| compound | space group | theory | electron work function [eV] |
|---|---|---|---|
| hexagonal La<sub>5</sub>Pb<sub>3</sub>C(11-20) surface | P6<sub>3</sub>/mcm, no. 193 | r2SCAN | 3.73 |